DFT results

Q: What does HSE06-D3(BJ)//r2SCAN+rVV10 with a ωB97M-V cluster correction give for the etch step Cl2(g) → Cl (held as an anion, near the surface but with no covalent bond to it) + Cl (on the site's own Si and its neighbour Ge), with the surface's Si-Ge parted (the first reaction of Cl2 near the Si-Ge back bond of (*Ge)2(*GeCl)SiCl; Ge in place of three of the site's Si neighbours) on (2×1) Si(100) with one chlorine atom chemisorbed on each atom of the surface dimers (computational cell spanning 1.18 nm² in the surface plane) (remark: not checked against measurements)?
A: The adsorption energy E_ads before reaction (negative = exothermic) is -0.18 eV and the energy of the product state with respect to the non-interacting reactants is 0.33 eV.

Task: estimate the rev-vdW-DF2//r2SCAN+rVV10 result for the reaction O-H* + InMe3 → O-InMe2* + CH4 (first ligand exchange) on α-quartz SiO2(0001) at a geminal silanol density of 9.7 nm⁻² (cell cross-section 1.44 nm² parallel to the surface) (remark: not checked against measurements).
Answer: E_ads before reaction (negative = bound) -0.57 eV, overall reaction energy, from separated reactants to separated products -1.88 eV, energy change from separated reactants to products still adsorbed on the surface -2.02 eV and desorption energy of the gaseous product 0.14 eV

Q: What does HSE06-D3(BJ)//r2SCAN+rVV10 give for the etch step (*Ge)3GeH + I(g) → (*Ge)3Ge• + HI(g) (I• taking H) on Ge(111) surface with each topmost Ge atom bonded to one H atom (computational cell spanning 1.25 nm² in the surface plane) (remark: not checked against measurements; its electronic state is in doubt; without the halogen atom's spin-orbit coupling)?
A: The adsorption energy E_ads before reaction (negative = exothermic) is -0.71 eV.